First-principles data

According to HSE06 (relaxed in HSE06), chlorine substituting for oxygen in amorphous indium gallium oxide with In:Ga = 1:2 (O site, originally CN = 3 with r(O–Ga) = 1.86, 1.87, 2.06 Å) (remark: a learned potential made the glass; not checked against measurements; one site in one model; includes a lasting rearrangement of the glass) has a Fermi level, counted upwards from the conduction band minimum, at which the ion takes two electrons and parts into a neutral O vacancy and a distant ion (charge +1) of 0.81 eV.
According to r²SCAN+rVV10, the band of the umbrella of CH3 bonded to Si (3 modes per cell) at the reacting site after the step N-H* + SiMe3(NMe2) → N-SiMe3* + HNMe2 on Si<sub>3</sub>N<sub>4</sub> (amorphous, surface NH<sub>2</sub>: 4.3 nm⁻², surface NH: 4.3 nm⁻²) (cell area 1.2 nm²) (remark: such values missed their lab check in r2SCAN+rVV10; one small patch, and a learned potential made the glass; the product may have lower forms) has an intensity-weighted average harmonic wavenumber of 1255 cm^-1 and a vibrational wavenumber in the harmonic approximation with hydrogen exchanged for deuterium of 996 cm^-1.
At the r²SCAN molecular dynamics level, the recoil ejection of Si from the surface of bare C54-TiSi2(001) (kick 25° from the outward normal at a random open azimuth to the Si atom, which has 4 Si-Ti and 3 Si-Si bonds to the surface and is outermost, 1.57 nm² cell at 0 K, one trajectory after a recoil of 8.072 eV) shows a force pulling the Si atom back toward the surface at 67.03 fs of 1.30 eV/Å, a force pulling the Si atom back toward the surface at 84.95 fs of 0.92 eV/Å, a force pulling the Si atom back toward the surface at 104.61 fs of 0.56 eV/Å and a force pulling the Si atom back toward the surface at 130.42 fs of 0.24 eV/Å.
At the HSE06 (partly with r²SCAN force constants) + T-matrix level, the F<sub>C</sub> defect in β-SiC (defect charge of +3) (remark: not checked against measurements; the defect's scattering is probably a little low; a charged defect's resonance can depend on the cell's size; rough, as a distortion around the defect is nearly unstable) shows a lowest frequency of resonant phonon scattering, identified from phase shifts, sharp or broad of 3.7 THz.
At the r²SCAN level, the Ag<sub>Zr</sub> defect in PbZrO<sub>3</sub> (Pbam, #55) (remark: this charge state isn't settled) shows a Bader charge of the Ag atom in charge state -1 of 1.22 e.
At the r²SCAN level, an In atom (bonded to 4 O and 1 H; to 5 O without the defect; 1.95 Å from the defect) at an O vacancy holding one H (charge +1; as H on metal; the missing O was bonded to 2 In and 1 Ga; nearest metals Ga at 2.0 Å, In at 2.1 Å, In at 2.2 Å, In at 3.4 Å and In at 3.6 Å) in non-crystalline In-Ga oxide of metal composition In:Ga = 2:1 (remark: not checked against measurements; a learned potential made the glass; includes a lasting rearrangement of the glass; without the cell's charged background, about 0.2 eV higher per unit of positive charge; with the core hole its sign may differ) shows an initial-state In 1s core-level shift (CLS) from the mean In binding energy in the defect-free film of 0.15 eV and an initial-state In 1s core-level shift (CLS) from the same atom's binding energy in the pristine structure of 0.55 eV.
At the r²SCAN+rVV10 level, the band of the wag of CH2 bonded to C and N (mixed with the umbrella of CH3 bonded to C; 3 modes per cell) at the reacting site after the step Si-H* + Hf(NEtMe)4 → Si-Hf(NEtMe)3* + HNEtMe on Si(100)-(2×1), with one H on each dimer atom (1.2 nm² cell) (remark: not checked against measurements; the product may have lower forms) shows an I<sub>IR</sub> per cell (E ⊥ surface) of 3.0 km/mol.
At the HISS level, the Vac<sub>O</sub> defect in rutile TiO<sub>2</sub> (P4<sub>2</sub>/mnm, #136) (M<sub>tot</sub> = 0 μ_B at q = +2, M<sub>tot</sub> = 1 μ_B at q = +1) (remark: depends on the cell's size) shows a mass-weighted structural difference ΔQ = (Σ m<sub>i</sub> ΔR_i²)^½ between charge states +2 and +1 of 1.80 amu^½ Å and a max. atomic displacement, +2/+1 of 0.12 Å.
At the transition-state theory on HSE06-D3(BJ)//r²SCAN+rVV10 level, the reaction O-GaEt2* + H2O → O-GaEt(OH)* + C2H6 (co-reactant's ligand exchange; following O-H* + GaEt3 → O-GaEt2* + C2H6; the grafted Ga is bonded to one O and one OH of the surface) on hydroxylated bixbyite In<sub>2</sub>O<sub>3</sub>(111) surface with a bridging OH density of 3.4 nm⁻² (1.78 nm² surface cell) (remark: r2SCAN+rVV10 missed its lab check on barriers; a higher saddle may lie on the way; the barrier may be largely the molecule's release from another site) shows a lg(r/s⁻¹) per free surface site, gas → TS, 1 Torr, 200 °C of -1.2, a lg(r/s⁻¹) per free surface site, gas → TS, 1 Torr, 300 °C of -0.7, a lg(r/s⁻¹) per free surface site, gas → TS, 1 Torr, 400 °C of -0.3, a log10 of the rate constant in s⁻¹ from the adsorbed state at 100 °C of -3.6, a log10 of the rate constant in s⁻¹ from the adsorbed state at 200 °C of -0.1 and a log10 of the rate constant in s⁻¹ from the adsorbed state at 300 °C of 2.2.
At the PBEsol on HSE06 geometries level, C on O's site next to Sc on Hf's site in HfZrO4 (Pc) (polar orthorhombic phase, Hf and Zr in alternate (001) planes, charge +2, spin 1/2, on the O site with 1 Hf and 2 Zr at a mean 2.11 Å, about C1 symmetry, nucleus: Zr with 6 O at 2.02 to 2.35 Å and 1 C at 2.22 Å, 2.22 Å from the atom with the most spin) (remark: the isotropic part is numerically unsure by about 3 MHz; the isotropic part lacks core polarization) shows a ⁹¹Zr Fermi contact term A<sub>iso</sub> of 5.63 MHz.
At the RPBE + defect scattering theory level, the (N<sub>i</sub>–Vac<sub>Al</sub>) defect complex in Cu<sub>2</sub>Al<sub>3</sub> (P-3m1, #164) (V_Al on the 1a site) (remark: not checked against measurements; only metastable, as the same atoms are lower as a pair) shows an isotropic average of the dilute-limit defect resistivity per at.% of 28.8 μΩ cm per at.%.
According to r²SCAN, the (Hf<sub>Al</sub>–O<sub>N</sub>) defect complex in wurtzite AlN (defect charge of 0) has a Bader atomic charge at a single N site (distance to defect centre: 3.3 Å) of -2.41 e, a q<sub>Bader</sub>(N) averaged over 2 atoms 3.5 Å from the defect center of -2.40 e and a q<sub>Bader</sub>(Al) averaged over 2 atoms 3.7 Å from the defect center of 2.40 e.
At the PBEsol ΔSCF on r²SCAN+rVV10 geometries level, an F atom (bonded to Cl; accepting an H bond from O) of intact adsorbed ClF3 on hydroxylated wurtzite ZnO(0001) (5.6 bridging OH/nm²) (surface concentration Γ = 0.92 nm⁻²) (remark: its lab check passed, but had no case like this; the slab has an unscreened polarization field; partly dissociated, with a bond stretched by over 18%; the slab's own field lowers the top's lines by roughly 0.2 eV against the substrate's; at best metastable, as a reacted form is lower; a bond of the surface opens; less sure, as electrons probably drifted into a level that the hole pulls down) shows a F 1s BE (vs. E<sub>vac</sub> of the adsorbate-free surface, one-point calibration to experiment) of 686.67 eV.
At the r²SCAN level, an O atom (bonded to 2 Ga and 1 Zn; 2.87 Å from the defect) (the lower in coupling of 2 such) at an O vacancy holding one H (charge +1; as H on metal; the missing O was bonded to 1 Ga and 3 Zn; nearest metals Ga at 1.8 Å, Zn at 2.0 Å, Zn at 2.3 Å, Zn at 2.8 Å and Ga at 3.4 Å) in a-InGaZnO (In:Ga:Zn = 1:3:6) (remark: such values missed their lab check; a learned potential made the glass) shows a C_Q(¹⁷O) of 4.86 MHz and an EFG tensor asymmetry of 0.42.
According to GGA-PBEsol, Ag at the Σ3 (111)[1-10] symmetric tilt grain boundary in bcc W (one solute atom per 0.70 nm²) (remark: only its sign in r2SCAN was checked against measurements) has a Δ(2γ_int) per solute atom in the Rice-Wang model, solute at its most stable site on either fracture surface (negative = embrittling) of -1.46 eV.
At the HSE level, N on O's site next to interstitial Cu in α-Al2O3 (R-3c) (charge +1, spin 1/2, about C1 symmetry, nucleus: N with 4 Al at 1.88 to 2.00 Å and 1 Cu at 1.90 Å, part of the defect, 1.9 Å from the atom with the most spin) shows a nitrogen-14 hyperfine interaction tensor eigenvalue closest to zero of 4.30 MHz, an intermediate-magnitude principal value of the ¹⁴N hyperfine tensor of 4.37 MHz, a principal ¹⁴N hyperfine coupling constant of largest magnitude of 31.6 MHz and a core contribution to A<sub>iso</sub>(¹⁴N) of -8.33 MHz.
At the rev-vdW-DF2 level, CH<sub>2</sub>C* + O* → CHC* + OH* on Rh(100) (remark: not checked against measurements) shows a reaction energy relative to isolated adsorbed species, without coadsorbate interactions of -0.18 eV.
According to HSE, an O vacancy near the interface of monoclinic ZrO2(001) on amorphous SiO2 (0.5 Å into the monoclinic ZrO2 from interface 2, at a site bonded to 1 Si + 2 Zr) (remark: one site in one model; a nearby site is lower; a lower state of another sort isn't counted; this method missed its lab check; includes rebonding) has a mass-weighted atomic displacement on charge capture or emission, ΔQ (+2/0) of 10.5 amu^½ Å.
According to HSE06 on r²SCAN geometries, diamond (Fd-3m) with Tl on 1.56% of the C sites (2.8×10²¹ cm⁻³) (periodic array of neutral dopants, at the undoped r2SCAN lattice, no spin-orbit coupling) (remark: not checked against measurements; the valence band edge is ill-defined) has a calculated mean energy of the lowest minority-spin impurity band in the gap above the valence band edge of 1.03 eV, a calculated lower edge of the lowest minority-spin in-gap impurity band relative to the VBM of 0.79 eV, a calculated top of the lowest minority-spin impurity band in the gap above the valence band edge of 1.79 eV, an occupied fraction of the lowest minority-spin defect band inside the band gap of 96 %, a localisation on the Tl atom of the lowest minority-spin in-gap impurity band of 29 % and a percentage of the lowest-energy minority-spin dopant-induced gap band residing on atoms next to thallium of 38 %.
According to HSE06 + one-dimensional multiphonon theory, the Pb<sub>Cd</sub> defect in zinc blende CdTe (F-43m, #216) (M<sub>tot</sub> = 1 μ_B at q = +1, M<sub>tot</sub> = 0 μ_B at q = 0) (remark: other routes probably dominate; depends on where the coupling is taken; such values missed their lab check badly, and real capture can be far faster) has a direct multiphonon hole capture cross-section at 300 K, charge state 0 of 5.1e-19 cm², a direct multiphonon hole capture cross-section at 150 K, charge state 0 of 7.2e-20 cm², a direct multiphonon hole capture cross-section at 450 K, charge state 0 of 1.1e-18 cm², a direct multiphonon hole capture coefficient at 300 K for the defect in charge state 0 of 6.6e-12 cm³/s and an E<sub>a</sub> of the hole-capture cross-section σ<sub>p</sub>(T) around 300 K (initial charge state q = 0) of 0.06 eV.
At the PBEsol (partly with r²SCAN force constants) + T-matrix and Boltzmann transport level, the Cu<sub>i</sub> defect in MgO (Fm-3m, #225) (1 × 10²⁰ cm⁻³ defects in the +2 charge state, 1 unpaired electron each, at 300 K in the relaxation time approximation, excluding scattering by free carriers) (remark: the same calculation in r2SCAN missed its lab check on dopants that give free carriers; the defect's scattering is probably a little low; leaves out scattering by the defect's spin or reorientation; may not be converged in the phonon mesh; rough, as an atom is too loosely held to be harmonic; sensitive to a small gap between the defect's levels) shows a phonon frequency at 50% thermal conductivity accumulation of 6.6 THz and a phonon mean free path (MFP) at which cumulative κ reaches 50% of the total of 17 nm.
According to one-shot HSE06 on r²SCAN+rVV10 orbitals and geometries, a freestanding (101)-oriented tetragonal ZrO<sub>2</sub> (P42/nmc) thin film with a thickness of 6 cation layers (indexed with a = 3.6 Å, b = 3.6 Å, c = 5.2 Å, no adsorbates, Sm-doped in the first cation layer, 2 Sm on Zr sites and 1 O vacancy per 45 Å² cell) (remark: the same calculation in r2SCAN+rVV10 missed its lab check; the doped film is only metastable with the dopants in the middle) has a dopant segregation energy referenced to the mid-film site, negative when segregation is favored of -0.632 eV per Sm.
According to r²SCAN-D4//ωB97X-D3(BJ), BBr<sub>2</sub>CH<sub>3</sub> + Al(CH<sub>3</sub>)<sub>3</sub> → BBr(CH<sub>3</sub>)<sub>2</sub> + Al(CH<sub>3</sub>)<sub>2</sub>Br (gas-phase ligand exchange) (remark: not checked against measurements) has an enthalpy of reaction at 298 K of -108.4 kJ mol⁻¹.
According to r²SCAN+rVV10 on rescaled rev-vdW-DF2 geometries, interstitial O in the subsurface of Sc-terminated ScSi(010) (axes c < a < b, the most weakly bound atom of an adsorbed layer of 5.2 O atoms/nm² (3 per cell), with the others left on the surface, most stable site up to 2.15 Å deep) (remark: the same calculation in rev-vdW-DF2 missed its lab check on pure metals) has a ΔE vs. O(ads) of 0.26 eV.
According to rev-vdW-DF2, the reaction Ru(cymene)(tmm)* + O* → Ru(CH2C(CH)CH2)(cymene)* + OH* on Ru(0001) precovered with 7.5 O per nm² (1.59 nm² cell, cymene: p-cymene, tmm: trimethylenemethane) (remark: this method missed its lab check on clean surfaces' barriers) has an activation energy relative to the separately adsorbed reactants of 0.86 eV.
According to HSE, the (Sr<sub>Hf</sub>–Ta<sub>Hf</sub>) defect complex in monoclinic HfO<sub>2</sub> (most favourable atomic arrangement for each defect charge) (remark: not checked against measurements) has a V<sub>rel</sub> (q = 0) of 10.0 Å3.
At the r²SCAN level, the Os<sub>i</sub> defect in HfC (Fm-3m, #225) shows an Os Bader charge of 0.10 e, a magnetic moment on the Os atom of 0 μB, an Ω<sub>rel</sub> of 26.7 Å3, a nearest Os–C separation of 1.95 Å and a nearest Os–Hf separation of 2.23 Å.
According to r²SCAN, H diffusion along the coincidence interface of Rh(111) with bcc Ta(110) (matched at 6:5 surface cells, rotated by 19.5°, Ta strained by -0.4% and -2.4%) (remark: this method missed its lab check; an idealized interface; the defect probably lies lower away from the interface) has an interstitial hydrogen energy relative to the most stable hydrogen state there of 0.00 eV.
At the LAK on r²SCAN+rVV10 geometries level, 2H-WS<sub>2</sub> (space group P63/mmc) with Cl replacing 1% of the S atoms (3.7×10²⁰ cm⁻³) (bulk layered crystal, periodic neutral dopants, undoped r2SCAN+rVV10 lattice, site symmetry m, no SOC) (remark: not checked against measurements; another form is close in energy, and other methods may prefer it; other states lie between the host-like edges) shows a calculated doping-induced band gap change between the host-like band edges of -0.019 eV.
According to PW6B95-D3(BJ)//ωB97X-D3(BJ), the homogeneous gas-phase protolytic reaction between RuF5 and HCl producing RuClF4 and HF (remark: the same calculation in ωB97M-V missed its lab check on transition metals' reaction enthalpies) has an enthalpy of reaction at 298 K of -66.2 kJ mol⁻¹.
According to HSE06 ΔSCF on r²SCAN+rVV10 geometries, a surface Ga atom (bonded to 3 N, and to C of the adsorbate; 0.1 Å above the adsorbate-free surface's top heavy atom) beside reacted AlMe2(OiPr) (split into C4H10AlO (on Ga and N) and CH3 (on Ga)) on bare GaN(10-10) (coverage 1.01 per nm²) (remark: its lab check passed, but had no case like this; its calibration, in a metal, may not carry over; other products may be lower) has a Ga 2p3/2 BE (vs. E<sub>vac</sub> of the adsorbate-free surface, one-point calibration to experiment) of 1121.46 eV.
At the LAK on r²SCAN geometries level, an O atom (bonded to 2 In and 2 Ga; 2.97 Å from the defect) at interstitial H (charge +1; as a hydroxyl; nearest metals Ga at 2.4 Å, Ga at 2.5 Å, Ga at 3.2 Å, Ga at 3.2 Å and In at 3.5 Å) in a-InGaZnO (In:Ga:Zn = 2:3:1) (remark: such values missed their lab check; a learned potential made the glass; includes a lasting rearrangement of the glass) shows a C_Q(¹⁷O) of -3.30 MHz.